{"compound": "InGaZnO₄ (amorphous, quench rate = 270 K/ps)", "system": "Ga atom (with a share of the trapped electrons; neighbours O at 1.83, 1.84 and 1.91 Å; nearest metal Ga at 2.45 Å; 1.44 Å from the defect) at an O vacancy (charge 0; the missing O was bonded to 1 In and 2 Ga; nearest metals Ga at 1.4 Å, Ga at 1.5 Å, In at 2.3 Å, In at 3.3 Å and In at 3.7 Å)", "method": "LAK ΔSCF on r²SCAN geometries", "remark": "not checked against measurements; a learned potential made the glass; includes a lasting rearrangement of the glass", "core-level Ga 2p binding-energy shift (relative to its element's mean in the defect-free film) [eV]": -0.40}
{"compound": "beta-gallium oxide", "space_group": "C2/m", "system": "Va_O-Ge_Ga complex, charge +1, on the O site with 3 Ga at 1.84 to 1.94 Å and the Ga site with 4 O at 1.84 to 1.87 Å, atom: Ga with 3 O at 1.84 to 1.87 Å and 1 Ge at 2.58 Å, 1.7 Å from the defect", "method": "PBEsol ΔSCF on r²SCAN geometries", "remark": "such values missed their lab check, which had only other elements", "core-level Ga 2p binding-energy shift (relative to the same site in the perfect crystal) [eV]": 0.38, "core-level Ga 2p binding-energy shift (relative to the mean over Ga's sites in the perfect crystal) [eV]": 0.45}
{"compound": "non-crystalline In–Ga–Zn oxide with [In]:[Ga]:[Zn] = 1:3:6", "system": "Ga atom (neighbours O at 1.85, 1.91 and 1.91 Å; H at 1.60 Å; nearest metal Zn at 2.84 Å; 1.6 Å from the defect) at an O vacancy holding one H (charge +1; as H on metal; the missing O was bonded to 1 Ga and 3 Zn; nearest metals Ga at 1.7 Å, Zn at 2.1 Å, Zn at 2.4 Å, Zn at 2.8 Å and Zn at 3.3 Å)", "method": "HSE06 ΔSCF on r²SCAN geometries", "remark": "not checked against measurements; a learned potential made the glass; without the cell's charged background, about 0.2 eV higher per unit of positive charge", "core-level Ga 2p binding-energy shift (relative to its element's mean in the defect-free film) [eV]": 0.44}
{"compound": "non-crystalline In–Ga–Zn oxide with [In]:[Ga]:[Zn] = 3:1:2", "system": "Ga atom (with a share of the trapped electrons; neighbours O at 1.85, 1.88 and 1.91 Å; nearest metal Zn at 2.72 Å; 1.71 Å from the defect) at an O vacancy (charge 0; the missing O was bonded to 1 In, 1 Ga and 2 Zn; nearest metals Ga at 1.7 Å, Zn at 1.8 Å, Zn at 1.9 Å, In at 2.6 Å and Ga at 3.3 Å)", "method": "HSE06 ΔSCF on r²SCAN geometries", "remark": "not checked against measurements; a learned potential made the glass", "core-level Ga 2p binding-energy shift (relative to its element's mean in the defect-free film) [eV]": -0.10}